Computed values

Within r2SCAN+rVV10, a V_Te (q = 0) center in Mg4TeSe2S (space group P-4m2) (in the tellurium-rich limit) is found to have a defect formation energy of 3.55 eV.
A Li_Ag center in AgAuCl4 (silver tetrachloroaurate) (space group C2/c) (in equilibrium with the competing phases the host would decompose into) was studied in r2SCAN+rVV10 with HSE06 band edges, where its formation energy with Fermi level at valence band top (charge +1) equals -0.14 eV and its formation energy with Fermi level at valence band top (charge 0) equals 0.09 eV.
Within r2SCAN+U, calcite-type iron(III) borate(01-12) (terminated by half a plane of BO over O, from the bulk band edges) is found to have an ionization energy of 8.26 eV.
Within hybrid DFT (HSE06), Hf migration by the vacancy mechanism in HfO2 (polar orthorhombic, charge -4) (remark: In 96 sites r2SCAN's value is 4.78 eV, so it may not be converged with the cell's size; r2SCAN's value in the smaller cell, where this and the later corrections are taken, differs from the larger cell's by 0.23 eV; not checked against measurements) is found to have a migration barrier (one hop, over the second shortest distance, 3.47 Å) of 4.54 eV.
Within r2SCAN+U, CaNiVO(PO4)2(100) (space group Pnma) (terminated by half a plane of O over P, Ca, O, O, half a plane of O and V) is found to have a surface energy of 1.19 J/m2.
Within hybrid DFT (HSE06), Sb on Te's site in Te2O3F2 (space group P-1) (site 2i at 0.36 0.03 0.76) is found to have a transition level above valence band (+1/-1) of 1.70 eV and a transition level below conduction band (+1/-1) of 2.96 eV.
Ni3P2(201) (space group C2/m) (terminated by Ni over P) was studied in DFT (r2SCAN), where its surface energy equals 0.95 J/m2.
Pd migration by the interstitial mechanism in InGaAs2 (ordered zinc-blende, charge 0) was studied in hybrid DFT (HSE06), where its migration barrier (within the (0 0 1) plane) equals 0.19 eV.